DFT results

LaNiAg in Cmcm, no. 63 / DFT-r2SCAN / modulus of elasticity in shear 23 GPa / elastic modulus 62 GPa
Sc2NbB6 in P6/mmm / DFT-r2SCAN / modulus of elasticity in shear 239 GPa / elastic modulus 533 GPa
In₁₇TcSe₂₇ in P1, no. 1 / r2SCAN+rVV10 / modulus of elasticity in shear 15 GPa / elastic modulus 38 GPa
spinel MgSc₂Se₄ in Fd-3m, no. 227 / DFT-r2SCAN / modulus of elasticity in shear 23 GPa / elastic modulus 63 GPa
PtCd in P4/mmm, no. 123 / DFT-r2SCAN / modulus of elasticity in shear 53 GPa / elastic modulus 144 GPa
CaNi₂Si₃ in I4/mmm, no. 139 / DFT-r2SCAN / modulus of elasticity in shear 63 GPa / elastic modulus 161 GPa
Sr₂Au₂Bi in P4/mbm, no. 127 / r2SCAN+rVV10 / modulus of elasticity in shear 15 GPa / elastic modulus 41 GPa
CuPdS₂ in Pmna, no. 53 / DFT-r2SCAN / modulus of elasticity in shear 15 GPa / elastic modulus 43 GPa
ScIr3B2 in P6/mmm / DFT-r2SCAN / modulus of elasticity in shear 151 GPa / elastic modulus 383 GPa
BaMg₆Zn₄ in P-6m2, no. 187 / DFT-r2SCAN / modulus of elasticity in shear 30 GPa / elastic modulus 72 GPa
SrBiFeTiO₆ in R3, no. 146 / DFT-r2SCAN / modulus of elasticity in shear 59 GPa / elastic modulus 151 GPa
EuNb₈O₁₄ in Pbam, no. 55 / DFT-r2SCAN / modulus of elasticity in shear 105 GPa / elastic modulus 267 GPa
Ca₄NF₅ in P2/m, no. 10 / r2SCAN+rVV10 / modulus of elasticity in shear 35 GPa / elastic modulus 92 GPa
L21 Ni₂ZrGa / r2SCAN+rVV10 / modulus of elasticity in shear 29 GPa / elastic modulus 83 GPa
HfNb2Mo in F-43m / DFT-r2SCAN / modulus of elasticity in shear 35 GPa / elastic modulus 97 GPa
AgMgGaSe₃ in I-42d, no. 122 / r2SCAN+rVV10 / modulus of elasticity in shear 17 GPa / elastic modulus 47 GPa
Sc6Pt5 in Immm / r2SCAN+rVV10 / modulus of elasticity in shear 44 GPa / elastic modulus 117 GPa
MgSnSb2 in I-42d / DFT-r2SCAN / modulus of elasticity in shear 19 GPa / elastic modulus 48 GPa
Sc₅Se₅S₂ in C2/m, no. 12 / r2SCAN+rVV10 / modulus of elasticity in shear 43 GPa / elastic modulus 111 GPa
Ca₂Ni₂₁B₆ in Fm-3m, no. 225 / DFT-r2SCAN / modulus of elasticity in shear 83 GPa / elastic modulus 218 GPa
trigonal Mg₃As₂ / DFT-r2SCAN / modulus of elasticity in shear 26 GPa / elastic modulus 69 GPa
tetra-auricupride (CuAu) / r2SCAN+rVV10 / modulus of elasticity in shear 29 GPa / elastic modulus 83 GPa; vs experiment: CuAu (fcc, Fm-3m): Young's modulus 102.97 GPa (polycrystal)
Sc₄PS₂ in Cmcm, no. 63 / DFT-r2SCAN / modulus of elasticity in shear 50 GPa / elastic modulus 129 GPa
Zn4MnTe4Se in I-4 / r2SCAN+rVV10 / modulus of elasticity in shear 22 GPa / elastic modulus 58 GPa
ordered PbZr₀.₈Ti₀.₂O₃ in Cm, no. 8 / r2SCAN+rVV10 / modulus of elasticity in shear 55 GPa / elastic modulus 146 GPa
Pb₃GeTe₄ in P4/mmm, no. 123 / r2SCAN+rVV10 / modulus of elasticity in shear 30 GPa / elastic modulus 73 GPa
Sr₆CaSn(BO₃)₆ in R-3, no. 148 / DFT-r2SCAN / modulus of elasticity in shear 44 GPa / elastic modulus 111 GPa
PtGa₂₄B₇N₃₂ in P1, no. 1 / DFT-r2SCAN / modulus of elasticity in shear 116 GPa / elastic modulus 293 GPa
NdPd₃S₄ in Pm-3n, no. 223 / DFT-r2SCAN / modulus of elasticity in shear 35 GPa / elastic modulus 94 GPa
HgWO₄ in C2/c, no. 15 / DFT-r2SCAN / modulus of elasticity in shear 36 GPa / elastic modulus 94 GPa
ZrNbSe4 in P2/m / r2SCAN+rVV10 / modulus of elasticity in shear 28 GPa / elastic modulus 68 GPa
Sc₆In₂O in Fm-3m, no. 225 / DFT-r2SCAN / modulus of elasticity in shear 43 GPa / elastic modulus 110 GPa